Formula  Case  Theory  Remark  Result
gaseous HfI3  name: hafnium triiodide  ωB97M-V//ωB97X-D3(BJ)  -  Hf 5d share of the orbital emptied by vertical ionization 70 %; Hf 6s share of the orbital emptied by vertical ionization 22 %; share of the orbital emptied by vertical ionization that lies outside the free atoms' occupied shells 8 %; root-mean-square radius of the orbital emptied by vertical ionization 1.5 Å
gaseous HfCp(OH)2  name: (cyclopentadienyl)dihydroxohafnium  ωB97M-V//ωB97X-D3(BJ)  -  Hf 5d share of the orbital emptied by vertical ionization 62 %; Hf 6s share of the orbital emptied by vertical ionization 28 %; C 2p share of the orbital emptied by vertical ionization 5 %; share of the orbital emptied by vertical ionization that lies outside the free atoms' occupied shells 5 %; root-mean-square radius of the orbital emptied by vertical ionization 1.7 Å
gaseous Hf(NH2)3  name: triamidohafnium  ωB97M-V//ωB97X-D3(BJ)  -  Hf 5d share of the orbital emptied by vertical ionization 56 %; Hf 6s share of the orbital emptied by vertical ionization 38 %; share of the orbital emptied by vertical ionization that lies outside the free atoms' occupied shells 5 %; root-mean-square radius of the orbital emptied by vertical ionization 1.8 Å
gaseous HfH2F  name: fluorodihydridohafnium  ωB97M-V//ωB97X-D3(BJ)  a structure keeps a stray imaginary mode  Hf 5d share of the orbital emptied by vertical ionization 66 %; Hf 6s share of the orbital emptied by vertical ionization 27 %; share of the orbital emptied by vertical ionization that lies outside the free atoms' occupied shells 8 %; root-mean-square radius of the orbital emptied by vertical ionization 1.5 Å
gaseous HfCp  name: (cyclopentadienyl)hafnium  ωB97M-V//ωB97X-D3(BJ)  spin-contaminated  Hf 5d share of the orbital emptied by vertical ionization 70 %; Hf 6s share of the orbital emptied by vertical ionization 14 %; C 2p share of the orbital emptied by vertical ionization 8 %; share of the orbital emptied by vertical ionization that lies outside the free atoms' occupied shells 7 %; root-mean-square radius of the orbital emptied by vertical ionization 1.6 Å
gaseous HfI  name: hafnium monoiodide  ωB97M-V//ωB97X-D3(BJ)  spin-contaminated  Hf 5d share of the orbital emptied by vertical ionization 79 %; Hf 6s share of the orbital emptied by vertical ionization 11 %; share of the orbital emptied by vertical ionization that lies outside the free atoms' occupied shells 10 %; root-mean-square radius of the orbital emptied by vertical ionization 1.4 Å
gaseous HfH2Cl  name: chlorodihydridohafnium  ωB97M-V//ωB97X-D3(BJ)  -  Hf 5d share of the orbital emptied by vertical ionization 68 %; Hf 6s share of the orbital emptied by vertical ionization 24 %; share of the orbital emptied by vertical ionization that lies outside the free atoms' occupied shells 8 %; root-mean-square radius of the orbital emptied by vertical ionization 1.5 Å
gaseous HfCl2(OEt)  name: dichloro(ethoxo)hafnium  ωB97M-V//ωB97X-D3(BJ)  -  Hf 5d share of the orbital emptied by vertical ionization 59 %; Hf 6s share of the orbital emptied by vertical ionization 34 %; share of the orbital emptied by vertical ionization that lies outside the free atoms' occupied shells 7 %; root-mean-square radius of the orbital emptied by vertical ionization 1.6 Å